Calculated properties

Within r2SCAN molecular dynamics, the recoil ejection of AlF from the surface of AlN(0001) carrying 3 F per 4 outermost Al (1.00 nm² cell, 0 K, one simulation of a 13.59 eV kick along the outward normal to the whole AlF unit, which is anchored by 3 Al-N bonds and whose Al sits 1.67 Å below the top atom) is found to have a maximum pull-back force F_max(AlF) of 6.77 eV/Å, a distance risen by the AlF when the restoring force peaks of 1.12 Å, an ejection angle from the surface normal as the AlF clears the surface of 12 °, an E_trans,∥(AlF) on clearing the surface of 0.05 eV, a kinetic energy of the AlF group about its centre of mass as it comes free of 0.03 eV and a kinetic energy of the substrate when the AlF group clears the surface of 2.37 eV.